First-principles data

Q: What does MN15-L give for NNa3 in No. 221?
A: The electronic density of states near the Fermi level (within about 0.2 eV) is 0.677 states/eV per atom and the Fermi-surface average of vF is 1.301 10⁵ m/s.

Q: What does PET-MAD-S 1.6 (machine-learned potential) give for Ba2MgP2 in No. 36 (remark: without LO-TO splitting)?
A: The highest-frequency Γ mode without LO–TO splitting is 289 cm-1.